BaPt6Sb4 [I-42m] by r2SCAN → ΔE_f -0.50 eV per atom
V4Fe [C2/m] by r2SCAN → ΔE_f -0.03 eV per atom
Pd3Ag2Ga8 [P2/m] by r2SCAN → ΔE_f -0.24 eV per atom
Ba2SrPt [Cmmm] by r2SCAN+rVV10 → ΔE_f -0.49 eV per atom